Simulation summary

YAlO₃ (yttrium aluminum oxide) [P6₃cm, #185], temperature: 300 / Boltzmann equation in PET-MAD, on a structure that the potential relaxed and DFT didn't / off-diagonal share of the lattice thermal conductivity at room temperature in an MLIP-based BTE calculation 7.00 % / 4ph share of the total scattering rate of heat-carrying phonons at room temperature (phonon BTE with an ML potential) 3.0 % / mean free path above which phonons carry half of the heat at room temperature (Boltzmann transport, machine-learned potential) 32.5 nm / κ_ph(300 K) along a from Boltzmann transport with a machine-learned force field 7.77 W/m-K / κ_ph,b (300 K, MLIP + BTE) 7.77 W/m-K / phonon thermal conductivity along the c axis at room temperature from the BTE with an ML potential 11.32 W/m-K; vs experimental value: YAlO3 (orthorhombic, Pnma): thermal conductivity = 11 W/(m K) (single crystal, 300 K, undoped)
GeSbTe [Pnna, #52] / HSE06+D3 / theoretical band gap 0.6 eV
Ag2HgSiSe3S [Cm] / an independent-particle absorption spectrum (r2SCAN+rVV10, shifted to HSE06's gap) / theoretical optical absorption edge minus bandgap 0.14 eV / Δn at 589 nm 0.310 / n(589 nm) 3.10
AlAs₇ (aluminum arsenide) [P2₁2₁2₁, #19] / r2SCAN+rVV10 / formation enthalpy 0.0 eV atom⁻¹
Na₄MgHgF₈ (sodium magnesium mercury fluoride) [F-43m, #216] / DFT-r2SCAN / V/N 14 Å3/atom
ordered Cd₀.₅Zn₀.₅O [P-4m2, #115], temperature: 300 / DFT-r2SCAN / r2SCAN Boltzmann-transport lattice thermal conductivity κ_l along the best-conducting direction at room temperature 18.68 W/m-K / isotopically pure average lattice thermal conductivity at room temperature (r2SCAN, BTE) 17.26 W/m-K / τ_4ph⁻¹/τ_tot⁻¹ for heat-carrying modes (r2SCAN-BTE, T = 300 K) 14.4 % / MFP below which phonons contribute 50% of κ_lat at room temperature (r²SCAN, BTE) 41.5 nm / κ_L along a at room temperature (BTE, r2SCAN) 18.68 W/m-K / lattice thermal conductivity along the b axis at room temperature (BTE, r2SCAN) 18.68 W/m-K
BaCr₂VO₆ (barium chromium vanadium oxide) [C2/m, #12] / r2SCAN+U / theoretical band gap 1.1 eV
Ag₅Te₄ (silver telluride) [Pmm2, #25] / DFT-r2SCAN / theoretical band gap 0.0 eV
Ag₂ZnTiSe₄ (silver zinc titanium selenide) [I-42m, #121] / DFT-HSE06 / theoretical band gap 1.4 eV
delafossite CuRhO2 [R-3m] / r2SCAN+U / formation enthalpy -0.9 eV atom⁻¹
V₂BeSi₃ (vanadium beryllium silicide) [C222₁, #20] / DFT-r2SCAN / V/N 12 Å3/atom
SnZnAg₂TeS₃ [Cm, #8] / DFT-r2SCAN / high-frequency dielectric constant 8.04
Sr₂AlRhO₆ (strontium aluminum rhodium oxide) [Fm-3m, #225] / r2SCAN, for the best-conducting or the mean polarisation / lowest plasmon excitation energy (polarization-averaged or polarized along the best-conducting direction) 1.35 eV
Ti₄GeB₄N [R3m, #160] / DFT-r2SCAN / net spin moment 0.0 μB per atom
BaLi₂SiS₄ [I-42m, #121] / DFT-r2SCAN / rigidity modulus 24 GPa / Young modulus 61 GPa
AlAsO₄ [I-4, #82] / DFT-r2SCAN / κ_L along a at room temperature (BTE, r2SCAN) 8.55 W/m-K / lattice thermal conductivity along the b axis at room temperature (BTE, r2SCAN) 8.55 W/m-K / c-axis lattice thermal conductivity at room temperature from the Boltzmann transport equation with r2SCAN 5.76 W/m-K / MFP below which phonons contribute 50% of κ_lat at room temperature (r²SCAN, BTE) 15.0 nm / isotopically pure average lattice thermal conductivity at room temperature (r2SCAN, BTE) 7.63 W/m-K / τ_4ph⁻¹/τ_tot⁻¹ for heat-carrying modes (r2SCAN-BTE, T = 300 K) 42.3 %
SrGe3Si4 [R-3m] / DFT-r2SCAN / bulk modulus B_0 73 GPa
CuRb₃O₂F₂ [Immm, #71] / HSEsol / formation enthalpy -1.8 eV atom⁻¹
rock-salt VH [Fm-3m, #225] / DFT-r2SCAN / formation enthalpy -0.2 eV atom⁻¹
CdMgGeO₄ [P4₁22, #91], carriers: electrons / DFT-HSE06 / HSE06 electron effective mass along the lightest direction 0.30 m_e / effective mass m* of electrons along the axis of largest mass from the HSE06 hybrid functional 0.31 m_e / HSE06 electron DOS mass 0.30 m_e / assured electron density-of-states effective mass (HSE06) 0.30 m_e / N_v*K* (electrons, HSE06) 1 / assured N_v*K* for electrons (HSE06) 1
Cu4CdZnO8 [I-4m2] / DFT-r2SCAN / density ρ 5.65 g/cm3 / E_compound − E_competing phases 61 meV per atom / cohesive energy E_c 3.76 eV atom⁻¹
ordered TiSe₀.₅S₁.₅ [P-3m1, #164], element: Ti / r2SCAN, with a core hole / mean Ti 2p3/2 core-level binding energy from core-hole calculations 455.23 eV / site-to-site spread in Ti 2p3/2 binding energy (max − min) 0.12 eV
SrCuTeF [P4/nmm] / DFT-r2SCAN / density ρ 5.98 g/cm3 / E_compound − E_competing phases 11 meV per atom / cohesive energy E_c 4.33 eV atom⁻¹
ZnSb (zinc antimonide) [Pnnm, #58] / DFT-r2SCAN / net spin moment 0.0 μB per atom